optB86b-vdW predicts that HgAsP (space group P3m1) has an average volume per atom of 25.3 Å³ per atom.